First-principles data

* AlCd2Pd (Pm): r2SCAN meta-GGA theoretical band gap 0.00 eV
* 3C-silicon carbide, (1 1 0)-oriented surface, 10.8 Å film, hydrogen-capped: r²SCAN+D3(BJ) theoretical band gap 2.20 eV [measured: bulk SiC (3C, F-43m): band gap 2.39 eV (298 K)]